Simulation summary

gaseous AlMe(AsH3)⁻, doublet, anion of: (arsine)(methyl)aluminium / ωB97X-D3(BJ) (remark: more diffuse functions might bind the anion more; the ion is at best metastable) / zero-point energy: 1.535 eV
cubic PdHg [P213], r2SCAN-relaxed structure / r2SCAN + spin-orbit coupling + Boltzmann transport with a constant mean free path (remark: not checked against measurements) / orbital MR (B ⊥ I, Bλ = 100 T nm, three-axis average): 3.4 % / orbital MR (B ⊥ I, Bλ = 1000 T nm, three-axis average): 72 % / orbital Δρ/ρ (B ∥ I, three-axis average, Bℓ = 100 T nm): 1.9 % / orbital Δρ/ρ (B ∥ I, three-axis average, Bℓ = 1000 T nm): 35 %
Si0.5Ge0.5(100)-(2×1), with one Cl on each dimer atom, after replacing 4.9 Cl per nm² by F, 1.23 nm² cell / r2SCAN+rVV10 (remark: a rebuilt layer, which a real surface needn't reach; one random arrangement of the alloy) / n_bb,broken per simulation cell: 5
Mn substituting for Al at the Σ5 (210)[001] symmetric tilt grain boundary in L12 Al3Sc, solute coverage 2.68 atoms/nm² / PBEsol + Landauer transport (remark: the same calculation in r2SCAN missed its lab check on pure metals' clean boundaries; what a magnetic solute adds depends strongly on the functional; may not be converged) / Δγ_GB (specific resistance change from the clean GB): 0.79 fΩ m² / resistance-area product: 2.27 fΩ m² / mean electron reflectance: 56.8 % / G/A (Landauer): 0.2502 ×10¹⁵ S/m²